DFT results

| crystal | space group | system | functional | result |
|---|---|---|---|---|
| Ni4GeB | P-1 | no spin | r²SCAN | volumetric mass density 8.61 g/cm^3; crystal binding energy relative to isolated atoms 5.00 eV per atom; D(EF) 0.54 per eV per atom |
| Fe3NiSi | P213 | (201) surface | r²SCAN | surface formation energy 2.30 J m⁻² |
| Ba3SrO4 | Pm-3m | - | AFQMC on cohesion (against r2SCAN) | change in cohesive energy on going from DFT to auxiliary-field QMC -0.07 eV per atom |
| Sr3Ni2O5 | Cmcm | no spin | r²SCAN | atomic volume 13.9 Å³/atom |